1. gas-phase dissociation SnCl3(NEt2) → SnCl3 + NEt2: ωB97M-V//ωB97X-D3(BJ) (remark: not checked against measurements) dissociation energy at 0 K 2.53 eV
2. dissociation of MoO(NH$_2$)$_2$ into Mo(NH$_2$)$_2$ and O in the gas phase: CCSD(T)//ωB97X-D3(BJ) (remark: not checked against measurements; some of this molecule's thresholds have a large triples correction; a ground state's spin is unsure) dissociation energy at 0 K 6.73 eV
3. gas-phase dissociation NHSiMe3 → SiMe3 + NH, parent molecule: trimethylsilylaminyl radical: B2GP-PLYP-D3(BJ)//ωB97X-D3(BJ) (remark: not checked against measurements) dissociation energy at 0 K 3.86 eV
4. gas-phase dissociation Ir(C5Me5)(C2H4) → Ir(C5Me5) + C2H4: B2GP-PLYP-D3(BJ)//ωB97X-D3(BJ) (remark: not checked against measurements; a ground state's spin is unsure) dissociation energy at 0 K 3.19 eV
5. the gas-phase dissociation Rh(CO)(NH3) → Rh(NH3) + CO: r2SCAN-D4//ωB97X-D3(BJ) (remark: not checked against measurements) dissociation energy at 0 K 3.06 eV
6. the gas-phase dissociation TaF2Cl2 → TaFCl2 + F: ωB97M-V//ωB97X-D3(BJ) (remark: not checked against measurements; a ground state's spin is unsure; spin-contaminated) dissociation energy at 0 K 5.77 eV
7. gas-phase dissociation Ti(NMe2)(OH)3 → Ti(NMe2)(OH)2 + OH: ωB97M-V//ωB97X-D3(BJ) (remark: not checked against measurements) dissociation energy at 0 K 4.44 eV
8. gas-phase dissociation RhCp(CO)(N2) → Rh(CO)(N2) + Cp: PBE0-D3(BJ)//ωB97X-D3(BJ) (remark: not checked against measurements) dissociation energy at 0 K 3.19 eV
9. dissociation of SeO$_2$(OH)$_2$ into SeO(OH)$_2$ and O in the gas phase: PBE0-D3(BJ)//ωB97X-D3(BJ) (remark: not checked against measurements) dissociation energy at 0 K 2.45 eV
10. gas-phase dissociation SnMe3Ph → SnMe2Ph + CH3: B2GP-PLYP-D3(BJ)//ωB97X-D3(BJ) (remark: not checked against measurements) dissociation energy at 0 K 2.90 eV
11. dissociation of AlH$_2$Cl into AlH$_2$ and Cl in the gas phase: ωB97M-V//ωB97X-D3(BJ) (remark: not checked against measurements) dissociation energy at 0 K 5.21 eV
12. gas-phase dissociation Ni(CO)2(SMe2) → Ni(CO)(SMe2) + CO: B2GP-PLYP-D3(BJ)//ωB97X-D3(BJ) (remark: not checked against measurements) dissociation energy at 0 K 1.76 eV
13. gas-phase fragmentation of La(SH) into atomic lanthanum and SH: B2GP-PLYP-D3(BJ)//ωB97X-D3(BJ) (remark: not checked against measurements; spin-contaminated; an atom's spin-orbit lowering may be too small) dissociation energy at 0 K 3.91 eV
14. gas-phase dissociation GaMe2I → GaMe2 + I: B2GP-PLYP-D3(BJ)//ωB97X-D3(BJ) (remark: not checked against measurements) dissociation energy at 0 K 3.47 eV
15. dissociation of CHBr$_3$ into CHBr$_2$ and Br in the gas phase: PBE0-D3(BJ)//ωB97X-D3(BJ) (remark: not checked against measurements) dissociation energy at 0 K 2.48 eV
16. the gas-phase dissociation Hf(OMe)4(OH2) → Hf(OMe)3(OH2) + OCH3: PBE0-D3(BJ)//ωB97X-D3(BJ) (remark: not checked against measurements) dissociation energy at 0 K 4.92 eV